Calculated properties

PBEsol run on Al-Ir compound Al3Ir in P6_3/mmc (remark: not checked against measurements; the lattice has imaginary phonons at 295 K in one or more functionals) finished: ρ₀λ product along a (constant mean free path approximation) = 30.2 ×10⁻¹⁶ Ω m², ρλ along the c axis at constant λ = 16.5 ×10⁻¹⁶ Ω m², ρλ averaged over directions at constant λ = 23.7 ×10⁻¹⁶ Ω m²